Calculated properties

Fe on Sc's site in ScGaO3 in P63cm was studied in derived from HSE06, and from the study of a defect (r2SCAN, against HSE06's band edges), where its separation of the Fe acceptor level E_A from the nearer of E_V and E_C equals 1.19 eV.